Simulation summary

## rutile (titanium(IV) oxide), Pt_Ti, charge +1, spin 1/2, about C1 symmetry, nucleus: Pt with 6 O at 1.90 to 1.99 Å, part of the defect, 1.9 Å from the atom with the most spin
HSE06 results
atomic spin population (Voronoi partitioning): 0.297 electrons
d-orbital spin population in the atom's PAW sphere: 0.295 electrons

## product complex of the gas-phase protolysis Ir(acac)(CO)2 + CH3SH → Ir(CH3S)(CO)2 + Hacac, singlet; Hacac: acetylacetone (enol), acac: acetylacetonate
ωB97X-D3(BJ) results
iridium–oxygen distance for the bond that the reaction cleaves: 2.13 Å
bond order (Mayer) of the Ir–O bond broken on going from reactants to products: 0.27
hydrogen–sulfur distance for the bond that the reaction cleaves: 3.86 Å
bond order (Mayer) of the H–S bond broken on going from reactants to products: 0.00
r_Ir–S (bond formed during the reaction): 2.32 Å
Mayer bond order (MBO) of the Ir–S bond created during the reaction: 0.88

## CC(O)CO* dissociation into CCO* and CO* on Ir(100)
optB88-vdW//rev-vdW-DF2 results
remark: not checked against measurements
surface reaction energy ΔE, each adsorbate in its own cell: -1.60 eV

## the gas-phase protolysis Pt(CH3)3Cp + HI → Pt(CH3)3I + CpH
r²SCAN-D4//ωB97X-D3(BJ) results
remark: the same calculation in ωB97M-V missed its lab check on transition metals' reaction enthalpies
enthalpy of reaction at 298 K: 0.9 kJ/mol